{"compound": "a polycrystalline MnP-type NiSi interconnect line with a 2 nm nonconducting liner", "system": "trench twice as deep as wide, 295 K, diffuse walls, grains as long as the conductor is wide", "method": "LAK + a Boltzmann-Landauer line model", "remark": "not checked against measurements; some of the line model's inputs missed their lab checks; the grain boundaries' resistance may not be converged; the grain boundaries' resistance may depend on the cell", "normalized line resistance R/L for a 10 nm trench width [Ω/μm]": 5650, "normalized line resistance R/L for a 15 nm trench width [Ω/μm]": 1240, "normalized line resistance R/L for a 20 nm trench width [Ω/μm]": 485, "normalized line resistance R/L for a 50 nm trench width [Ω/μm]": 37.5}
{"compound": "ordered InAs0.25P0.75", "space_group": "P-43m", "system": "B dopant on a P site (B_P), alloy with ordered site occupancies", "method": "HSE06", "(2−/−) double acceptor level above the valence band [eV]": 0.52, "(2−/−) double acceptor level below the conduction band [eV]": 0.62}
{"compound": "reaction AlH3(N(CH3)3)* → AlH3* + N(CH3)3* on Ru(0001) precovered with 13.8 Al per nm²", "system": "lateral cell area: 1.02 nm²", "method": "harmonic transition-state theory on RPBE//rev-vdW-DF2", "remark": "an adsorbed state may be short-lived; the surface itself rearranges; no saddle, as the path falls straight to the products; may be too fast, as any rise to the separated fragments isn't counted", "log10 of the forward rate constant in s⁻¹ at 200 °C": 10.5, "log10 of the forward rate constant in s⁻¹ at 300 °C": 10.8, "log10 of the forward rate constant in s⁻¹ at 400 °C": 11.0}
{"compound": "molybdenum at the Σ5 (210)[001] symmetric tilt grain boundary in fcc rhodium", "system": "area per solute atom of 0.81 nm²", "method": "PBEsol", "remark": "only its sign in r2SCAN was checked against measurements", "Rice-Wang change in work of separation per solute atom, solute at its most stable site on either fracture surface (negative if embrittling) [eV]": -0.17}
{"compound": "O-vacancy defect in an a-In-Zn-O film composition of In:Zn = 5:1 (atomic)", "method": "DD-PBE0", "remark": "a learned potential made the glass; not checked against measurements", "SD across samples of the long-range migration barrier (from the deepest site), charge +2 [eV]": 0.20}
{"compound": "amorphous Al2O3 surface at a coverage of 7.2 OH per nm²", "system": "surface O atom (bonded to H and 2 Al; donating an H bond to O; 2.5 Å below the adsorbate-free surface's top heavy atom) beside intact adsorbed InCl3, at a coverage of 0.90/nm²", "method": "r2SCAN+rVV10", "remark": "one small patch, and a learned potential made the glass; the surface is metastable, as it has a lower form; a bond of the surface opens", "O–H bond length [angstrom]": 1.00, "O-Al bond length (min) [angstrom]": 1.79, "maximum bond distance r_max(O–Al) [angstrom]": 1.80, "H-to-acceptor separation in the H bond donated to oxygen [angstrom]": 1.74}
{"compound": "polar orthorhombic (Pca21) ZrO2 with Ce on 6.25% of the cation sites", "system": "(111) film at +1% biaxial strain, one quasi-random Zr30Ce2O64 cell", "method": "HSE06 on r2SCAN+rVV10 geometries", "remark": "not checked against measurements", "calculated E_g (counting any defect levels) [eV]": 3.9}
{"compound": "cleavage of the Si-N bond in Si(NHSiH3)2F-NHSiH3 (Si3N4 cluster model) by aqueous HF in the presence of HCl", "system": "reactants plus 3 explicit H2O, preformed etchant complex conc. 1 M, associative mechanism", "method": "ωB97M-V/C-PCM//B3LYP-D4", "remark": "this method missed its lab check; ωB97M-V's Si-N barriers are far below those from measured etch rates", "Gibbs free energy of activation ΔG‡ at 25 °C for the greatest climb from the reactants or any previously reached minimum [kJ mol⁻¹]": 42.7, "per-bond log10 TST rate (rate in s⁻¹) for 1 M preassociated etchant at T = 25 °C": 5.3}
{"compound": "gas-phase dissociative electron attachment e⁻ + ZnMe(OEt) → Zn(OEt) + CH3⁻", "method": "ωB97M-V//ωB97X-D3(BJ)", "remark": "not checked against measurements", "thermochemical threshold E_th(0 K) [eV]": 3.20}
{"compound": "low-cristobalite SiO2(101) with 4.9 single silanol groups per square nanometre", "system": "reaction O-HfCl3* + iPrOH → O-HfCl2(OiPr)* + HCl (co-reactant's ligand exchange; following O-H* + HfCl4 → O-HfCl3* + HCl; the grafted Hf is bonded to one O and one OH of the surface), lateral cell area of 1.63 nm²", "method": "r2SCAN+rVV10", "Hf-O bond length of the newly formed bond in the product [angstrom]": 1.95}
{"compound": "Si2N2O", "space_group": "Cmc21", "system": "vacancy of O, charge +1, spin 1/2, about Cs symmetry, nucleus: N with 3 Si at 1.69 to 1.75 Å, 1.69 Å from the atom with the most spin, mean of 2 alike, the higher in isotropic coupling's size of 2 such", "method": "r2SCAN on HSE06 geometries", "remark": "this charge is never the stable one", "e²Qq/h (¹⁴N) [MHz]": -1.85, "integrated spin magnetization in the atom's Voronoi volume [electrons]": 0.056}
{"compound": "gas-phase dissociative electron attachment e⁻ + GeMe3(OMe) → GeMe2(OMe) + CH3⁻", "method": "PBE0-D3(BJ)//ωB97X-D3(BJ)", "remark": "not checked against measurements", "thermochemical threshold E_th(0 K) [eV]": 3.38}
{"compound": "dissociation of an isolated RhO(OH)2 molecule into Rh(OH)2 and O⁻ upon capture of a free electron", "method": "r2SCAN-D4//ωB97X-D3(BJ)", "remark": "not checked against measurements", "thermochemical threshold E_th(0 K) [eV]": 3.06}
{"compound": "NiSi2", "space_group": "Fm-3m", "system": "(2 1 1) facet", "method": "optB88-vdW//rev-vdW-DF2", "remark": "not checked against measurements; in this method the crystal is unstable against its neighbouring phases", "surface energy γ [J m-2]": 1.3}
{"compound": "the reaction NH2* → NH* + H* on Si-terminated Mo3Si(110)", "method": "rev-vdW-DF2", "remark": "this method missed its lab check", "forward barrier E_a,fwd, referenced to the adsorbed reactant [eV]": 1.43}
{"compound": "aqueous cleavage of the Si-Si bond of SiH2(OH)-SiH2PH2 (a cluster model of phosphorus-doped silicon) by F⁻", "system": "explicit solvation by 3 further H2O, 1 mol dm⁻³ etchant, by an associative mechanism", "method": "B3LYP-D4/C-PCM", "remark": "this method missed its lab check", "Gibbs energy change at 25 °C on going from the structure at the foot of the ωB97M-V barrier to the one at its top [kJ mol⁻¹]": 73.4}
{"compound": "gas-phase reaction WCl5(SH) → WCl5 + SH", "method": "a collision-limit estimate on CCSD(T)//PBE0-D3(BJ)", "remark": "not checked against measurements; spin-orbit coupling is treated only roughly", "log₁₀ of the upper-bound high-pressure-limit rate coefficient in s⁻¹ at 200 °C": 2.8, "log₁₀ of the upper-bound high-pressure-limit rate coefficient in s⁻¹ at 300 °C": 5.4, "log₁₀ of the upper-bound high-pressure-limit rate coefficient in s⁻¹ at 400 °C": 7.2}
{"compound": "bixbyite In2O3", "space_group": "Ia-3", "system": "Be on In's site, C2-symmetric In site, charge -1, Be relaxed off the site", "method": "PBEsol", "distance r(Be–O) to the nearest O (counting atoms neighbouring Be or its initial position) [angstrom]": 1.61, "Be–O stretching force constant for the nearest O among the neighbors of Be and of its initial site [eV/Å²]": 7.2, "interatomic distance from Be to its 2nd nearest O among the neighbours of Be and of its original site [angstrom]": 1.63, "spring constant for stretching between beryllium and the 2nd closest oxygen atom adjacent to it or to its initial position [eV/Å²]": 6.0, "distance r(Be–O) to the 3rd nearest of the O atoms adjacent to Be or to its site before relaxation [angstrom]": 1.66, "Be–O stretching force constant for the 3rd nearest O among the neighbors of Be and of its initial site [eV/Å²]": 4.2}
{"compound": "amorphous Nb2O5", "system": "one Ne atom, at one cell's bottleneck, in a ring of 5 Nb and 5 O atoms, centred 2.02 Å from the nearest atom of the undisturbed glass, closest contact Ne to O 2.32 Å", "method": "r2SCAN+rVV10", "remark": "a learned potential made the glass; the top is approximate, as no saddle converged", "diffusion jump length λ [angstrom]": 3.7, "maximum net displacement of a glass atom in the jump over the barrier [angstrom]": 0.4, "energy barrier for that single jump from its higher-energy side at coarser settings [eV]": 0.13, "diffusion barrier of that individual hop from its more stable site, with coarser settings [eV]": 1.02}
{"compound": "oxygen vacancy in amorphous InGaZnO4 (cooling rate 270 K/ps)", "system": "simulation cell of 168 atoms, sample ID 6", "method": "DD-PBE0", "remark": "a learned potential made the glass; not checked against measurements", "long-range migration barrier from the lowest-energy site, charge state +2 [eV]": 1.28}
{"compound": "one Ti atom on unsupported monolayer h-BN with a four-atom pore (one B and its three neighbours missing)", "method": "r2SCAN+rVV10", "remark": "not checked against measurements; the top is a crossing of two electronic states; leaving the opening costs more", "E_b for penetration through the sheet, from the landing site [eV]": 0.04}
{"compound": "CH3CCCCH3 adsorbed on CoSi2(110) exposing both Co and Si atoms", "method": "RPBE//rev-vdW-DF2", "remark": "the same calculation in rev-vdW-DF2 missed its lab check", "formation energy (reference species: CH4(g), H2(g)) [eV]": 6.29}
{"compound": "reaction of adsorbed H2 with adsorbed Cl to give adsorbed HCl and adsorbed H on Mo(110) pre-covered with 8.9 Cl atoms per nm²", "system": "lateral cell area: 1.12 nm²", "method": "rev-vdW-DF2", "remark": "the barrier may be too high, as the path starts above the reactants' lowest state; the layer rearranges into a higher form than its reference, and a lower one may exist", "H–H distance at the transition state (breaking bond) [angstrom]": 1.15, "forming H-Cl bond distance at the TS [angstrom]": 1.48, "modulus of the imaginary harmonic frequency of the transition structure on a rigid slab [cm-1]": 362, "q_Bader(ads) at the TS [e]": -0.48, "zero-point vibrational energy correction to the forward reaction barrier [eV]": 0.01}
{"compound": "amorphous In-Zn oxide (In:Zn = 1:3)", "system": "Zn atom (bonded to 4 O; 3.90 Å from the defect) at interstitial H (charge -1; as H on metal; nearest metals Zn at 1.7 Å, Zn at 1.7 Å, In at 2.6 Å, Zn at 2.8 Å and Zn at 3.0 Å)", "method": "HSE06 on r2SCAN geometries", "remark": "such values missed their lab check; a learned potential made the glass; usually not the lowest form at this charge; includes a lasting rearrangement of the glass", "⁶⁷Zn quadrupole coupling constant (C_Q) [MHz]": 19.2}